Computed values

At the DFT-LDA level, ThSi2-type yttrium disilicide (space group I4₁/amd) shows a N(E) within ~0.2 eV of EF of 0.393 states/eV per atom. At the vdW-DF3-opt2 level, NbRe₂S₄Se₂ (space group P3m1) shows a N(E) within ~0.2 eV of EF of 0.748 states/eV per atom.